Calculated properties

h-BN / BLYP (remark: doubtful) / harmonic mean of the directional hole effective masses: 1.006 m_0